First-principles data

r2SCAN ΔSCF predicts that substitutional Pt complexed with a Na interstitial defect in Si (charge +1, atom: Si with 3 Si at 2.30 to 2.51 Å, 1 Pt at 2.39 Å and 1 Na at 2.58 Å, 2.4 Å from the defect) (remark: such values missed their lab check; the ground state's spin is unsure; one k-point can split like atoms by about 0.3 eV; the frozen core may make Si's shifts 10 to 20% too large; less sure, as charge may have moved towards the hole) has an E$_{B}$(Si 2p) − E$_{B}$(Si 2p, perfect crystal) of 0.40 eV and a final-state term of the Si 2p CLS (referenced to the defect-free bulk) of -0.26 eV.